Computed values

crystal	space group	theory	remark	bulk over shear modulus	longitudinal sound speed [km/s]	transverse sound speed [km/s]	mean sound speed [km/s]	Debye temperature [K]	minimum lattice thermal conductivity [W/(m K)]
Pr2(C2O4)(HPO3)2·4H2O	#2	DFT-r2SCAN	-	2.02	4.64	2.53	2.83	374	1.1
Y2Ni3PtGa2	P3m1	DFT-r2SCAN	metallic, and in good metals electrons carry most of the heat	2.38	4.36	2.26	2.53	293	0.75
Pd9Zn2In	#123	DFT-r2SCAN	metallic, and in good metals electrons carry most of the heat	5.17	4.35	1.71	1.93	233	0.71
ZnCo3F8	#21	r²SCAN+U	-	2.55	4.63	2.35	2.63	333	0.93